Cu₂ZnSiSSe₃ (Cm, No. 8) by PET-OMat-S (machine-learned potential) => lowest optical phonon at the zone centre (negative if imaginary) 63.52 cm⁻¹
MgSnZn₂O₄ (Cm, No. 8), neutral Zn antisite on the Sn site (Zn_Sn), simulation box of 32 atoms by HISS => computed widest gap near the Fermi level 2.618 eV, computed gap between filled and empty levels 2.618 eV
Ti₄In₉Hg (Pm, No. 6), widely separated impurity pair by HSE06 hybrid DFT (remark: doubtful: the average over energy may be far from the value at the Fermi level itself, and can even change the other way) => density of states within about 0.4 eV of the Fermi level 0.543 states/eV per atom
Hf₂ZrS₃Se₃ (P31m, No. 157), sheet, 1L nanosheet by rVV10 => hole mass (harmonic mean over directions) 0.212 m_e
Sn₂OFBr(110) (Cmme, No. 67), 5.1 Å thick layer by HSE06 hybrid DFT => electron affinity 2.34 eV
Ba₂Mn₃As₂O₂(100) (I4/mmm, No. 139), 7.8 Å thick layer by PBEsol+DMFT (remark: not the ground state) => largest lasting moment of a d shell in the paramagnet 4.695 μB, largest instantaneous moment of a d shell 4.726 μB
B₈P₆SbAs (Amm2, No. 38) by GLLB-SC => electron effective mass 0.31 electron masses
Y₃Au₇Ga₄ (P1̄, No. 2), Al-for-Ga substitution (Al_Ga) (5-fold site), substituted fraction x = 1/8 by r2SCAN meta-GGA => lattice constant a 4.345 Å, lattice constant b 8.396 Å, lattice constant c 8.480 Å, mean distance from the doped site to its 5 nearest neighbours 2.542 Å, change in volume per atom -0.008 %
Hg₅SSeTe₃ (Cm, No. 8), Bi-for-Te substitution (Bi_Te) (site 3 of 3), substituted fraction x = 1/9 by optB88-vdW (remark: doubtful: it includes the strain energy of another functional's geometry) => substitution energy 1.00 eV
Ge11Si (Pm), neutral Ge vacancy (site 3 of 11), 48-atom cell, Si-rich by DFT (PBEsol) (remark: doubtful) => formation energy 2.23 eV
In₂AlBSb₄ (P1, No. 1), neutral B vacancy defect (Vac_B), simulation box of 32 atoms by r2SCAN meta-GGA => mean outward shift of the defect site's first shell of neighbours -0.190 Å, largest shift of a host atom 1.838 Å
Zn₂TiO₄ (Fd3̄m, No. 227), neutral Ti antisite on the Zn site (Ti_Zn), simulation box of 28 atoms by r2SCAN meta-GGA => mean outward shift of the defect site's first shell of neighbours -0.027 Å, largest shift of a host atom 0.052 Å
Ag₅Pb₂O₆ (P3̄1m, No. 162), neutral B at an interstitial site (Bᵢ), relative to the pure elements, supercell of 26 atoms by HSE06 hybrid DFT (remark: doubtful: it includes the strain energy of another functional's geometry) => formation energy -3.75 eV
V₈W (I4/mmm, No. 139), Cr-for-vanadium substitution (Cr_V) (14-fold site), substituted fraction x = 1/24 by DFT (PBEsol) => density of states within about 0.4 eV of the Fermi level 1.383 states/eV per atom
Ba₄GaGe₇ (P6̄m2, No. 187) by vdW-DF-C09 => density of states within about 0.4 eV of the Fermi level 0.534 states/eV per atom
Sc₄AgZn (P4/mmm, No. 123), Al-for-Zn substitution (Al_Zn), substituted fraction x = 1/4 by HSE06 hybrid DFT => substitution energy -0.27 eV
MgCuAs(112̄0) (P3m1, No. 156), 4.1 Å thick layer by HSE03 => computed smallest direct gap 1.289 eV
Nb₅Al₃, (101) film, about 11 Å thick, with tantalum in place of the outermost niobium by r2SCAN meta-GGA => work function 4.38 eV
Mg₃Pb₄S₃Se₄ (R3m, No. 160), Sn-for-Pb substitution (Sn_Pb) (site 2 of 4), 25% Sn doping by HSE06 hybrid DFT => computed widest gap near the Fermi level 0.594 eV, computed gap between filled and empty levels 0.594 eV
CaPt₂Ga₂ (P4/nmm, No. 129) by vdW-DF3-opt2 => density of states within about 0.2 eV of the Fermi level 0.440 states/eV per atom
SbBO₃ (P1̄, No. 2), sheet, 1L nanosheet by HSE06+D3(BJ) => electron effective mass 1.10 electron masses
TiTa₂Nb₂(110) (C2/m, No. 12), 13.0 Å thick layer by DFT (PBEsol) => density of states within about 0.2 eV of the Fermi level 1.506 states/eV per atom
HfTiSi (Pnma, No. 62) by DFT (PBEsol) => density of states within about 0.4 eV of the Fermi level 0.946 states/eV per atom
Cd₅ZnS₅Te (Cm, No. 8), neutral S vacancy defect (Vac_S) (site 3 of 5), relative to the pure elements, supercell of 36 atoms by BEEF-vdW (remark: doubtful: it includes the strain energy of another functional's geometry) => formation energy 2.35 eV
CsCl-type CaHg (Pm-3m) by rev-vdW-DF2 => volume 26.8 Å³ per atom
Sc4CoPd2Zn (R-3m), neutral O interstitial, 32-atom cell by DFT (PBEsol) => density of states within about 0.4 eV of the Fermi level 0.659 states/eV per atom
L12 AuCu3 (Pm-3m), Ca substituting for Au, 1 in 8 by HSE06 hybrid DFT => substitution energy 0.98 eV
HfV₃Al₂C₂ (P3m1, No. 156), neutral C vacancy defect (Va_C) (next to 3 Hf and 3 V), simulation box of 32 atoms by r2SCAN+SOC => density of states within about 0.4 eV of the Fermi level 0.582 states/eV per atom
RhAg₈(110) (I4/mmm, No. 139), 12.0 Å thick layer by vdW-DF2 => computed band gap 0.00 eV
Zr2Cu2Ga3 (P21/m), neutral Cu-on-Ga antisite (3-fold site), 28-atom cell by optB88-vdW => density of states within about 0.4 eV of the Fermi level 0.516 states/eV per atom
CuNi₃Sn₂Sb(010) (Cm, No. 8), 4.0 Å thick layer by BEEF-vdW => work function 4.68 eV
Rb₂YScS₄(112̄0) (P3̄m1, No. 164), 9.8 Å thick layer by r2SCAN meta-GGA => computed band gap 2.12 eV